According to r²SCAN, trigonal GaO₃Ti (space group P3̄, no. 147) has a shear modulus of 53 GPa and a Young's modulus of 140 GPa.
According to r²SCAN, monoclinic GaIn₃N₄ (space group Cm, no. 8) has a lowest frequency by r2SCAN among the optical phonons at the zone's centre and the waves that double the cell of 66 cm⁻¹.
According to HSE, triclinic Bi₇O₁₈Ta₃ (space group P1, no. 1) has a computed band gap of 3.65 eV.
According to r²SCAN, the (312) surface of V6AlGe (space group Pm-3) has a surface energy of 2.36 J/m².